Calculated properties

amorphous InGaZnO4 of low density (5.24 g/cm³), In atom (bonded to 5 O; 3.41 Å from the defect) at interstitial H (charge -1; as H on metal; nearest metals Ga at 1.6 Å, In at 2.7 Å, Ga at 2.7 Å, Ga at 2.9 Å and Zn at 2.9 Å) by HSE06 on r2SCAN geometries (remark: such values missed their lab check, which had only other elements; a learned potential made the glass; usually not the lowest form at this charge) -> ¹¹⁵In quadrupolar coupling constant C_Q 259 MHz